r2SCAN+SOC gives free holes in CuAuGa2S4 [No. 82] (remark: The undoped crystal's own electrons and holes change the coefficient by 10 μV/K or more up to 10¹⁹ per cm³ at 900 K, and the second set's often at heavier doping and lower temperature too. Those values hang on the gap, and on giving electrons and holes the same relaxation time. r2SCAN usually makes a gap too narrow. HSE06 gives these bands a gap of 1.59 eV) a Seebeck coefficient at 900 K and a carrier concentration of 1e+18 cm⁻³ of 49 μV K⁻¹, a Seebeck coefficient at 900 K and a carrier concentration of 1e+19 cm⁻³ of 540 μV K⁻¹, a Seebeck coefficient at 900 K and a carrier concentration of 1e+20 cm⁻³ of 364 μV K⁻¹ and a Seebeck coefficient at 900 K and a carrier concentration of 1e+21 cm⁻³ of 186 μV K⁻¹.
r2SCAN+U predicts that CuMn2F9 [No. 164] (remark: has imaginary modes; may be too low, without LO-TO splitting) has a maximum phonon frequency of 593 cm⁻¹.